## initially bare 4H-SiC(11-20), after adsorbing 3.7 Br per nm², reaction 1/2 Br2(g) → Br(surface), 1.07 nm² cell
rev-vdW-DF2//r2SCAN+rVV10 results
remark: r2SCAN+rVV10 missed its lab check on metals
avg. reaction energy, zero to current coverage: -1.73 eV
incremental reaction energy, averaged from 1.9 per nm² up to this coverage: -1.63 eV

## initially bare diamond(100), with symmetric dimers (2×1), after adsorbing 7.9 HCl per nm², reaction HCl(g) → HCl(surface, split or whole), 1.01 nm² slab cell
rev-vdW-DF2//r2SCAN+rVV10 results
remark: r2SCAN+rVV10 missed its lab check on metals; r2SCAN+rVV10's magnetism here may be an artefact
avg. reaction energy, zero to current coverage: -3.09 eV
incremental reaction energy, averaged from 4.0 per nm² up to this coverage: -2.88 eV